Simulation summary

At the DFT-PBE level, Mg2La12InPb (space group P1) shows a density of electronic states g(E) within roughly 0.4 eV on either side of the Fermi level of 1.344 states/eV per atom and an enthalpy of mixing ΔH_mix from the Cm end members MgLa₆In and MgLa₆Pb of -0.934 meV atom⁻¹.
According to PW91, hcp Ru has a density of electronic states g(E) within roughly 0.4 eV on either side of the Fermi level of 0.825 states/eV per atom.
At the vdW-DF-cx level, a neutral S monovacancy in GeSSe (space group P-3m1) (calculated in a cell of 54 atoms) shows a density of electronic states g(E) within roughly 0.4 eV on either side of the Fermi level of 0.225 states/eV per atom.
Measurements on Mn3Si (Fm-3m) find an ordered moment of 1.72 μB (DO3, for Mn, B site). According to DFT-PBEsol, Mn₃Si (space group Fm-3m) (remark: doubtful) has a density of electronic states g(E) within roughly 0.4 eV on either side of the Fermi level of 0.858 states/eV per atom, a spin polarization P close to the Fermi level of 69.68 % and a highest spin magnetic moment among all atomic sites of 2.235 μB.
At the DFT-PBE level, W₃O₈ (space group Cmmm) shows a density of electronic states g(E) within roughly 0.4 eV on either side of the Fermi level of 0.328 states/eV per atom.
According to DFT-r2SCAN, Zr at the Sc position in B2 ScRu (dopant: Zr, 6.25%) has a density of electronic states g(E) within roughly 0.4 eV on either side of the Fermi level of 0.761 states/eV per atom.
According to SCAN, Cu₃Al₅ (space group Pmm2) has a density of electronic states g(E) within roughly 0.4 eV on either side of the Fermi level of 0.313 states/eV per atom.
At the DFT (LDA) level, Sn (space group P63/mmc) shows a density of electronic states g(E) within roughly 0.4 eV on either side of the Fermi level of 0.097 states/eV per atom.
At the rVV10 level, B at the Ge position (site 1 of 2) in Ge₂InSbTe₅ (space group P3m1) (1/8 substitution) shows a density of electronic states g(E) within roughly 0.4 eV on either side of the Fermi level of 0.333 states/eV per atom.
According to PW91, Li at the Ni position in L11 NiCu (dopant: Li, 12.5%) has a density of electronic states g(E) within roughly 0.4 eV on either side of the Fermi level of 0.809 states/eV per atom.
At the LAK level, Bi at the Ta position (3-fold site) in Ta₂NbN₃ (space group P-6) (dopant: Bi, 25%) shows a density of electronic states g(E) within roughly 0.4 eV on either side of the Fermi level of 0.219 states/eV per atom.
According to DFT-PBE, a neutral Mn monovacancy in MnB₂ (space group P6/mmm) (calculated in a cell of 24 atoms) has a density of electronic states g(E) within roughly 0.4 eV on either side of the Fermi level of 0.271 states/eV per atom, a spin polarization P close to the Fermi level of 19.21 %, a total spin magnetic moment of the cell of 3.79 μB and a highest spin magnetic moment among all atomic sites of 2.607 μB.
At the rSCAN level, a neutral Rh monovacancy in RhPt (space group R-3m) (calculated in a cell of 32 atoms) shows a density of electronic states g(E) within roughly 0.4 eV on either side of the Fermi level of 1.490 states/eV per atom.
According to r2SCAN+rVV10, Ti₂NbAl₈ (space group Cm) has a density of electronic states g(E) within roughly 0.4 eV on either side of the Fermi level of 0.399 states/eV per atom.
According to DFT-PBEsol, TeSe (space group P4/mmm) has a density of electronic states g(E) within roughly 0.4 eV on either side of the Fermi level of 0.587 states/eV per atom.
According to DFT-r2SCAN, Ge at the C position (next to 3 Ti and 3 Zr) in TiZrCN (space group R3m) (1/8 substitution) has a density of electronic states g(E) within roughly 0.4 eV on either side of the Fermi level of 0.342 states/eV per atom.
At the rSCAN level, Co3Pd (space group Pm-3m) shows a density of electronic states g(E) within roughly 0.4 eV on either side of the Fermi level of 0.816 states/eV per atom, a spin polarization P close to the Fermi level of -69.64 %, a highest spin magnetic moment among all atomic sites of 2.003 μB and a ΔH_mix from the Fm-3m end members Pd and Co of 42.89 meV atom⁻¹.
According to GFN1-xTB (tight binding), Ga substituting for Ge in GeCSi6 (space group R3) (1 in 4) has a density of electronic states g(E) within roughly 0.4 eV on either side of the Fermi level of 0.303 states/eV per atom.
At the DFT-PBEsol level, a neutral Hf monovacancy in HfTiN₂ (space group P4/mmm) (calculated in a cell of 32 atoms) shows a density of electronic states g(E) within roughly 0.4 eV on either side of the Fermi level of 0.371 states/eV per atom.
At the RPBE level, Sn at the Nb position in TiNbCo₄ (space group F-43m) (1/4 substitution) shows a density of electronic states g(E) within roughly 0.4 eV on either side of the Fermi level of 1.419 states/eV per atom, a spin polarization P close to the Fermi level of -16.70 % and a highest spin magnetic moment among all atomic sites of 0.449 μB.
At the DFT-PBEsol level, a neutral Ag monovacancy in AgTaS₃ (space group Cmcm) (calculated in a cell of 30 atoms) shows a density of electronic states g(E) within roughly 0.4 eV on either side of the Fermi level of 0.239 states/eV per atom.
At the DFT-r2SCAN level, PuNi3-type ThFe₃ shows a density of electronic states g(E) within roughly 0.4 eV on either side of the Fermi level of 0.882 states/eV per atom, a spin polarization P close to the Fermi level of -39.45 % and a highest spin magnetic moment among all atomic sites of 2.745 μB.
At the DFT-PBEsol level, Ge at the Al position in Co₄Ti₃Al (space group Im-3m) (1/4 substitution) shows a density of electronic states g(E) within roughly 0.4 eV on either side of the Fermi level of 0.915 states/eV per atom, a spin polarization P close to the Fermi level of 19.90 %, a total spin magnetic moment of the cell of 8.576 μB and a highest spin magnetic moment among all atomic sites of 0.564 μB.
At the DFT-r2SCAN level, Hf₂TiCN₂ (space group P3m1) shows a density of electronic states g(E) within roughly 0.4 eV on either side of the Fermi level of 0.273 states/eV per atom.